Simulation summary

At the revTPSS level, the (11-20) surface of NiAs-type MgTe [P63/mmc] (12.5 Å film) shows an IP of 5.8 eV.